Calculated properties

formula	symmetry	method	result
V2Cr2C3	C2/m	r2SCAN	largest atomic moment 1.39 μB; magnetisation 0.00 T; size of the spin polarisation at Fermi level 0.00 %; lead of parallel spins over the best other order -46 meV per magnetic atom
Cu$_{4}$FeGe$_{2}$S$_{7}$	C2	r2SCAN	largest atomic moment 3.20 μB; magnetisation 0.00 T; lead of parallel spins over the best other order -6 meV per magnetic atom